Simulation summary

ArAl2F6 (Fd-3m, no. 227) was studied in DFT-PBE, where its calculated band gap equals 7.84 eV. Within DFT-r2SCAN, Dion–Jacobson layered perovskite CsBa2Ta3O10 is found to have a calculated band gap of 2.47 eV. Within DFT-HSE06, RhTe6Br3 (R-3c, no. 167) is found to have a calculated band gap of 1.68 eV. Within DFT-HSE06, Li3PO2F4 (Ama2) is found to have a calculated band gap of 8.23 eV. Within optB86b-vdW, SrPdZrSe3 (Cmcm, no. 63) is found to have a calculated band gap of 0.00 eV. Within DFT-r2SCAN, TlMgVO4 (P31c, no. 159) is found to have a calculated band gap of 3.80 eV. CsSnICl2 (Cm) was studied in DFT-HSE06, where its calculated band gap equals 1.82 eV. Within r2SCAN+U, Mg2Ni3O8 (C2/m) (no spin) is found to have a calculated band gap of 1.38 eV. ThHfN2H2 (I-42d) was studied in r2SCANh, where its calculated band gap equals 3.17 eV. Within DFT-HSE06, NaLu2NbO6 (Pnnm, no. 58) is found to have a calculated band gap of 5.00 eV. Within DD-r2SCANH with spin-orbit coupling, Sr2CaF6 (Immm, no. 71) is found to have a calculated band gap of 12.39 eV. LiBi3O4Cl2 (Amm2, no. 38) was studied in G0W0 with spin-orbit coupling, where its calculated band gap equals 3.75 eV.